[RPBE//r²SCAN+rVV10] (0001) surface of fluorinated α-Al2O3, 10.2 F atoms/nm², reaction Al* + F* + Hacac(g) → Al(acac)* + HF(g) at a top Al atom (originally bonded to 3 F and 3 O), after surface restructuring, in a cell of 1.37 nm² (remark: not checked against measurements; the surface has many rebuilt forms, and lower ones may exist): reaction energy of the ligand's uptake = -0.83 eV